Relaxed structures from a DFT study of the aqueous cleavage of the Si-O bond of SiH(CH3)2-OSiH3 (a cluster model of a silylated oxide or low-k film) by water; 3 further explicit waters

They can include metastable forms and fragments. Learned potentials proposed many of the starting structures.

The reactants' complex (2 C, 18 H, 5 O and 2 Si atoms, singlet), relaxed in B3LYP-D4 in a continuum of water:
27
pbc="F F F"
C 1.17 -2.154 -1.419
Si 1.252 -1.55 0.334
C -0.239 -2.023 1.337
O 1.38 0.121 0.291
Si 1.738 1.335 1.355
O -2.21 -0.283 -1.486
O -2.376 1.092 0.894
O -1.191 3.196 -0.447
O 0.033 1.245 -2.002
H 2.039 -1.808 -2.001
H 0.253 -1.8 -1.916
H 1.163 -3.257 -1.434
H 2.488 -2.05 0.999
H -0.304 -3.12 1.433
H -0.19 -1.593 2.35
H -1.161 -1.665 0.852
H 0.609 1.547 2.292
H 2.955 0.982 2.128
H 1.975 2.567 0.57
H -1.946 -1.211 -1.398
H -1.388 0.19 -1.768
H -2.348 0.501 0.1
H -1.781 0.674 1.535
H -0.583 3.688 0.124
H -1.606 2.516 0.14
H 0.611 0.834 -1.33
H -0.342 2.028 -1.532

The products' complex (2 C, 18 H, 5 O and 2 Si atoms, singlet), relaxed in B3LYP-D4 in a continuum of water:
27
pbc="F F F"
C 1.02 -0.523 -1.806
Si 1.161 -1.754 -0.416
C 2.368 -1.228 0.897
O -0.786 1.901 0.715
Si 0.506 2.934 0.687
O -2.271 1.11 -1.447
O -0.317 -1.948 0.344
O -2.474 -1.594 -1.207
O -0.889 -0.194 2.326
H 1.993 -0.402 -2.311
H 0.284 -0.852 -2.557
H 0.705 0.461 -1.425
H 1.576 -3.075 -0.976
H 2.396 -1.956 1.725
H 3.384 -1.149 0.476
H 2.091 -0.245 1.309
H 0.292 3.837 -0.467
H 1.784 2.198 0.519
H 0.582 3.73 1.939
H -3.115 1.583 -1.398
H -1.751 1.43 -0.67
H -0.657 -0.898 1.667
H -1.134 -1.881 -0.224
H -3.303 -1.807 -0.754
H -2.472 -0.606 -1.297
H -0.8 1.141 1.37
H -0.174 -0.214 2.98
